Ti2(CN2)N2 [Immm]
functional: r2SCAN+rVV10
mass density: 3.16 g cm⁻³
energy relative to the most stable decomposition products: 83 meV/atom
energy of cohesion: 6.36 eV per atom

ZnCr2ZrSe6 [Cm]
functional: r2SCAN+rVV10
remark: the magnetic order is undecided
largest atom-resolved magnetic moment: 2.91 Bohr magnetons
magnetization: 0.32 T
energy advantage of parallel spin alignment over the best alternative arrangement: 0.0 meV per magnetic atom